DFT results

crystal	space group	system	method	remark	result
monoclinic Nb6C5(110) surface	-	13.6 Å film	PET-OMAD-S (machine-learned potential)	-	surface formation energy 2.79 J/m²
MgInGaO4	Imma	-	DFT (LDA)	doubtful: it includes the strain energy of another functional's geometry	formation energy referenced to the Fd-3m phases of MgGa2O4 and MgIn2O4 29.36 meV atom⁻¹
TaWMoP3	Amm2	(010) surface, 8.1 Å film	DFT-PBEsol	-	D(E) averaged from about 0.2 eV below to about 0.2 eV above EF 0.728 states/eV per atom
La2YLuO6(010) surface	Cm	7.6 Å film	DFT-PBE	-	surface formation energy 0.95 J/m²